- HF2⁻ attack on a Ge(OH)F2-SiH3 cluster representing SiGe with Ge–Si bond rupture in aqueous medium, 3 extra explicit H2O, [etchant] = 1 M, associative pathway: ωB97M-V/SMD//B3LYP-D4 (remark: this method missed its lab check; no saddle was found, so a constrained structure stands in for it) activation free energy from the separated reactants to the first transition state (Ge–F bond formation) at 25 °C 27.0 kJ mol⁻¹